Task: estimate the r2SCAN+rVV10 result for polar orthorhombic (Pca21) HfO2 with Lu on 3.12% of the cation sites and Nb on 3.12% of the cation sites (stress-free, one quasi-random Hf30LuNbO64 cell, uniform polarization reversal with the polar and spacer layers swapping roles) (remark: not checked against measurements).
Answer: energy of the reversed state relative to the start, with the dopants left in place 0.3 meV per formula unit and spontaneous polarization (half the charge switched along c) 53.9 μC/cm²

Task: estimate the r2SCAN meta-GGA result for silicon-doped Hf0.5Zr0.5O2 in the polar Pca2_1 phase, Si on 3.12% of cation sites (σ = 0, one Zr16Hf15SiO64 SQS supercell, coherent polarization reversal with polar/spacer layer exchange) (remark: not checked against measurements).
Answer: energy of the reversed state relative to the start, with the dopants left in place 1.0 meV per formula unit and spontaneous polarization (half the charge switched along c) 48.0 μC/cm²

Task: estimate the r2SCAN meta-GGA result for polar orthorhombic (Pca21) HfO2 with Er on 6.25% of the cation sites and compensating vacancies on 1.56% of the O sites (stress-free, one quasi-random Hf30Er2O63 cell, uniform polarization reversal with the polar and spacer layers swapping roles) (remark: not checked against measurements).
Answer: energy of the reversed state relative to the start, with the dopants left in place 14.9 meV per formula unit and spontaneous polarization (half the charge switched along c) 47.5 μC/cm²

Q: What does r2SCAN+rVV10 give for scandium-doped ZrO2 in the polar Pca2_1 phase, Sc on 6.25% of cation sites with compensating V_O on 1.56% of O sites ((001) film, +3% biaxial strain, Zr30Sc2O63 SQS cell, homogeneous polarization switching with polar and spacer layers interchanged) (remark: not checked against measurements)?
A: The energy of the reversed state relative to the start, with the dopants left in place is 3.4 meV per formula unit and the spontaneous polarization (half the charge switched along c) is 36.2 μC/cm².

Task: estimate the DFT (PBEsol) result for manganese-doped ZrO2 in the polar Pca2_1 phase, Mn on 6.25% of cation sites with compensating V_O on 3.12% of O sites (0 GPa, one Zr30Mn2O62 quasirandom supercell, spatially uniform +P to −P switching, tetragonal pathway) (remark: not checked against measurements).
Answer: energy of the reversed state relative to the start, with the dopants left in place 16.6 meV per formula unit and spontaneous polarization (half the charge switched along c) 45.9 μC/cm²

Q: What does r2SCAN+rVV10 give for polar orthorhombic HfO2 containing Sn on 6.25% of cation sites and uncompensated V_O on 3.12% of O sites (σ = 0, one Hf30Sn2O62 SQS supercell, coherent polarization reversal with polar/spacer layer exchange) (remark: not checked against measurements)?
A: The energy of the reversed state relative to the start, with the dopants left in place is 43.0 meV per formula unit and the spontaneous polarization (half the charge switched along c) is 49.0 μC/cm².

Task: estimate the r2SCAN+rVV10 result for polar orthorhombic (Pca21) Hf0.5Zr0.5O2 with Mg on 3.12% of the cation sites and compensating vacancies on 1.56% of the O sites ((001) film at +2% biaxial strain, one quasi-random Zr16Hf15MgO63 cell, uniform polarization reversal with the polar and spacer layers swapping roles) (remark: not checked against measurements).
Answer: energy of the reversed state relative to the start, with the dopants left in place 10.7 meV per formula unit and spontaneous polarization (half the charge switched along c) 43.0 μC/cm²

Q: What does DFT-LDA give for wurtzite AlN doped with 33.3% Cr on the cation sites (stress-free, one Al32Cr16N48 SQS, homogeneous ferroelectric reversal along the path through the layered-hexagonal nonpolar reference) (remark: not checked against measurements; a structure has almost no gap, so the k-mesh may be too coarse; an electronic state is unsure; a structure wasn't relaxed in its final electronic state)?
A: The energy of the reversed state relative to the start, with the dopants left in place is -13.5 meV per formula unit.

Task: estimate the r2SCAN meta-GGA result for charge-compensated La/Si co-doped polar orthorhombic ZrO2 (Pca2_1) with La on 6.25% and Si on 3.12% of cation sites and vacancies on 1.56% of O sites (0 GPa, one Zr29La2SiO63 quasirandom supercell, spatially uniform +P to −P switching, tetragonal pathway) (remark: not checked against measurements).
Answer: energy of the reversed state relative to the start, with the dopants left in place 30.4 meV per formula unit and spontaneous polarization (half the charge switched along c) 38.1 μC/cm²

Q: What does r2SCAN meta-GGA give for magnesium-doped HfO2 in the polar Pca2_1 phase, Mg on 3.12% of cation sites with compensating V_O on 1.56% of O sites ((111) film, -2% biaxial strain, Hf31MgO63 SQS cell, homogeneous polarization switching with polar and spacer layers interchanged) (remark: not checked against measurements)?
A: The energy of the reversed state relative to the start, with the dopants left in place is 25.7 meV per formula unit and the spontaneous polarization (half the charge switched along c) is 52.4 μC/cm².

Task: estimate the DFT (PBEsol) result for beryllium-doped Hf0.5Zr0.5O2 in the polar Pca2_1 phase, Be on 3.12% of cation sites with compensating V_O on 1.56% of O sites (σ = 0, one Zr16Hf15BeO63 SQS supercell, coherent polarization reversal with polar/spacer layer exchange) (remark: not checked against measurements).
Answer: energy of the reversed state relative to the start, with the dopants left in place 5.3 meV per formula unit and spontaneous polarization (half the charge switched along c) 47.9 μC/cm²

Q: What does DFT-LDA give for antimony-doped ZrO2 in the polar Pca2_1 phase, Sb on 6.25% of cation sites with compensating V_O on 1.56% of O sites (0 GPa, one Zr30Sb2O63 quasirandom supercell, spatially uniform +P to −P switching, tetragonal pathway) (remark: not checked against measurements)?
A: The energy of the reversed state relative to the start, with the dopants left in place is 33.7 meV per formula unit and the spontaneous polarization (half the charge switched along c) is 48.3 μC/cm².